* cubic yttrium sesquioxide (space group Ia-3), (V_{Y}–F_{O}) defect complex, charge -1, spin 1/2, on the Y site with 6 O at a mean 2.28 Å, about C1 symmetry, nucleus: Y with 6 O at 2.21 to 2.37 Å, 2.28 Å from the atom with the most spin: HSE (remark: this charge is never the stable one; the isotropic part lacks core polarization) isotropic HFCC of ⁸⁹Y 7.60 MHz, anisotropic ⁸⁹Y hyperfine parameter b (A∥ = a + 2b) -0.16 MHz
* NbAl3 (space group I4/mmm), Hf on Al's site, the lowest of the inequivalent sites, rich limits set by the pure elements or spontaneous vacancies, ignoring other compounds: r²SCAN (remark: not checked against measurements) Hf impurity formation energy in the Nb-rich limit, referenced to bulk Hf 0.27 eV, Hf impurity formation energy in the Al-rich limit, referenced to bulk Hf 0.91 eV